First-principles data

## β-Si$_{3}$N$_{4}$ (0001) facet functionalized with NH$_{2}$ at 6.0/nm² and NH at 6.0/nm², surface N atom (bonded to 2 H and Si, and to Al of the adsorbate; donating an H bond to N; level with the adsorbate-free surface's top heavy atom; one of 2 alike) beside the adsorbed product of the step N-H* + AlCl3 → N-AlCl2* + HCl, coverage 0.67 per nm²
r2SCAN ΔSCF on r2SCAN+rVV10 geometries results
remark: its lab check passed, but had no case like this; the product may have lower forms
nitrogen 1s ionisation energy referred to the adsorbate-free surface's vacuum level after calibration against a single measured line: 402.91 eV
N 1s chemical shift referenced to the substrate's own N 1s line: 2.49 eV
N 1s XPS shift due to initial-state effects, measured from the substrate's own peak: 1.71 eV
ΔBE_final(N 1s) vs. substrate peak: 0.78 eV

## α-cristobalite SiO$_{2}$(101) surface with 4.9 single silanol groups per nm², N atom (in C7H13HfN2; bonded to 2 C and Hf; accepting an H bond from O) of the adsorbed product of the step O-Hf(C5H5)(NMe2)2* + NH3 → O-Hf(C5H5)(NH2)(NMe2)* + HNMe2 (earlier: HfCp(NMe2)3 binds at O-H and loses NMe2 as HNMe2), coverage 0.61 per nm²
HSE06 ΔSCF on r2SCAN+rVV10 geometries results
remark: its lab check passed, but had no case like this; the product may have lower forms
nitrogen 1s ionisation energy referred to the adsorbate-free surface's vacuum level after calibration against a single measured line: 403.60 eV